DFT results

ZrNbCN in No. 99, 4 + 4 superlattice | DFT (PBE) | density ρ: 7.406 g cm⁻³ | mean nearest-neighbour distance: 2.248 Å | cell length a: 3.220 Å | lattice parameter c: 18.18 Å | mean N–neighbor distance (6 nearest neighbors): 2.275 Å | mean C–neighbor distance (6 nearest neighbors): 2.276 Å